reaction MoOF4(g) + 2 H2O(g) → Mo(s) + 3/2 O2(g) + 4 HF(g) / r2SCAN+rVV10//rev-vdW-DF2 (remark: this method missed its lab check, putting depositions too far uphill) / reaction energy without zero-point or thermal corrections: 8.70 eV / reaction Gibbs energy at 200 °C with all gaseous species at partial pressures of 1 bar: 6.97 eV / reaction Gibbs energy at 300 °C with all gaseous species at partial pressures of 1 bar: 6.64 eV / reaction Gibbs energy at 400 °C with all gaseous species at partial pressures of 1 bar: 6.31 eV
short-circuited IrAl(110)/Hf₀.₅Zr₀.₅O₂(001)/IrAl(110) capacitor with a ferroelectric Pca2_1 film, 8 cation planes thick, ordered alloy, CsCl-type IrAl strained to fit the film, abrupt single-domain model, polarization counted from cubic fluorite, polarized from bottom to top, with one O vacancy in the outermost layer at the bottom interface, one per 79 Å², neutral cell / PBEsol on r2SCAN+rVV10 geometries (remark: not checked against measurements) / ΔE_vac (ref. O₂, 0 K, uncorrected): 3.12 eV
amorphous SiO2 with 4.1 Si-CH3 per nm², O atom (in C7H6O; bonded to C, and to Si of the surface) of reacted benzaldehyde (turned into C8H9O (with CH3 from the slab, on Si)), coverage 0.69 per nm² / PBEsol ΔSCF on r2SCAN+rVV10 geometries (remark: its lab check passed, but had no case like this; one small patch, and a learned potential made the glass; other products may be lower) / EB(O 1s) (adsorbate-free surface E_vac = 0, calibrated to one experimental line): 536.89 eV / O 1s binding energy shift relative to the substrate peak: -0.42 eV
silicon adatom layer on the aluminum-terminated (001) surface of θ-CuAl₂, 1.46 nm² cell / optB88-vdW//rev-vdW-DF2 (remark: not checked against measurements; the surface itself rearranges) / ΔEf per adsorbate at 10.9 nm^-2 vs. SiH₄(g) and H₂(g), mean: 0.11 eV
a-InGaZnO (In:Ga:Zn = 1:1:4), O atom (bonded to 1 Ga and 3 Zn; 3.63 Å from the defect) at an O vacancy holding two H (charge 0; as two H on metals; the missing O was bonded to 2 Ga and 1 Zn; nearest metals Zn at 1.9 Å, Ga at 1.9 Å, Ga at 2.1 Å, Ga at 3.0 Å and Ga at 3.1 Å) / r2SCAN meta-GGA (remark: not checked against measurements; a learned potential made the glass; includes a lasting rearrangement of the glass; with the core hole its sign may differ) / O 1s XPS binding energy shift (initial-state approximation) referenced to the mean of all O sites in the defect-free film: 0.45 eV / initial-state oxygen 1s core-electron binding energy minus that of the same atom without the defect: -0.18 eV
the aqueous reaction HF + Sn(OH)3(OSi(OH)3) → SiF(OH)3 + Sn(OH)4, undissociated molecules at 1 mol/L in pure water, no explicit solvent / LC-ωPBE-D3(BJ)/SMD//B3LYP-D4 (remark: checked against only a few measurements; the continuum hydrates HF too weakly) / ΔG of reaction (25 °C): -37.7 kJ/mol
isolated neutral Ni–Mo atom pair, lowest electronic state found, head-on collision, by centre-of-mass energy / scalar-relativistic PBE0 (remark: not checked against measurements) / classical turning point at 1 eV: 1.785 angstrom / classical turning point at 3 eV: 1.654 angstrom / classical turning point at 10 eV: 1.458 angstrom / classical turning point at 30 eV: 1.252 angstrom / classical turning point at 100 eV: 1.014 angstrom / classical turning point at 300 eV: 0.803 angstrom
isolated neutral Mg–Te atom pair, lowest electronic state found, classical scattering by the repulsive part of the potential, by centre-of-mass energy / scalar-relativistic Hartree-Fock (remark: not checked against measurements) / σm at 100 eV: 3.88 Å² / σm at 300 eV: 2.31 Å² / σm at 1000 eV: 1.16 Å²